Q: What does PET-OMat-S (machine-learned potential) give for CdAg<sub>2</sub>SiS<sub>3</sub>Te (space group Pc)?
A: The polycrystalline shear modulus in the Voigt-Reuss-Hill approximation is 13.67 GPa, the polycrystalline Young's modulus (Hill) is 36.69 GPa, the ω<sub>max</sub>(Γ) of the simulation cell is 502.3 cm⁻¹, the ΔE relative to the Cm configuration is -5.056 meV atom⁻¹, the Poisson's ratio ν<sub>H</sub> in the Hill approximation is 0.342 and the longitudinal sound speed in the polycrystalline material is 3.475 km s⁻¹.

Task: estimate the HSEsol result for Sc2Au4Cd3 (space group P-3m1).
Answer: calculated band gap 0.00 eV

Q: What does PBEsol give for Al<sub>12</sub>Ru<sub>3</sub>Fe (space group Amm2) ((001) in-plane biaxial strain of -1.5%)?
A: The strain energy per atom is 5.756 meV atom⁻¹ and the average in-plane stress (tensile positive) is -3.663 GPa.

Task: estimate the r²SCAN+D3(BJ) result for Cd<sub>2</sub>SeO (space group P-4m2).
Answer: heat of formation -0.91 eV/atom

Q: What does SevenNet-l3i5 (machine-learned potential) give for W2CoAl3 (space group R-3m)?
A: The lowest Γ-point phonon frequency excluding acoustic modes (imaginary reported as negative) is 87.89 cm⁻¹.

Task: estimate the vdW-DF2 result for SrAgAl (space group P-62m).
Answer: average volume per atom 27.4 Å³ per atom

Q: What does r2SCAN give for CaOF (space group C2/m)?
A: The heat of formation is -3.20 eV/atom.

Q: What does HSE06 give for GaFeRbF<sub>6</sub> (space group P312) (shear strain of +1.2% between the [0001] and [1-100] directions)?
A: The net spin moment is 0.44 μB per atom.